Simulation summary

We ran HSE on the point defect Pd_Bi in rhombohedral Bi2Te3 (R-3m) and found that its nearest-neighbor Pd-Te distance (charge state -3) is 2.65 Å and its distance of the Pd atom from the lattice site, charge -3 is 1.65 Å.